First-principles data

## BaPtAg2 (space group R3m)
r²SCAN results
5d-projected local density of states at the Fermi level per eV per barium atom: 0.48
5d-projected local density of states at the Fermi level per eV per platinum atom: 0.27
4d-projected local density of states at the Fermi level per eV per silver atom: 0.064

## CrFe2Ni9 (space group P4/mmm)
r²SCAN results
3d-projected local density of states at the Fermi level per eV per chromium atom: 2.44
3d-projected local density of states at the Fermi level per eV per iron atom: 0.18
3d-projected local density of states at the Fermi level per eV per nickel atom: 0.64